DFT results

According to DD-PBE0 on HSE06 geometries, the tungsten–scandium complex (W$_\text{Hf}$–Sc$_\text{Hf}$) in monoclinic HfO$_2$ in P2$_1$/c, monoclinic (charge 0, spin 1/2, about C1 symmetry, nucleus: O with 1 W at 2.13 Å and 3 Hf at 2.17 to 2.28 Å, 2.13 Å from the atom with the most spin) has an isotropic ¹⁷O hyperfine coupling a of -0.47 MHz, an axial ¹⁷O hyperfine coupling b (A∥ = a + 2b) of -5.11 MHz, a quadrupole coupling eQVzz/h of ¹⁷O of -2.43 MHz and a net spin on the atom (in its Voronoi cell) of 0.039 electrons.

According to TASK on r2SCAN geometries, cubic BN (F-43m) with O on 1.56% of the N sites (1.3×10²¹ cm⁻³) (periodic array of neutral dopants, at the undoped r2SCAN lattice, no spin-orbit coupling) (remark: not checked against measurements; the mass is rough, as the band is strongly mixed) has a band velocity relative to the undoped band's (corrected for the array's band folding, at the Fermi surface) of 0.98.